When Ca3MgPAsI2 (space group Pm) is calculated with DSH, the theoretical smallest direct gap is 2.773 eV.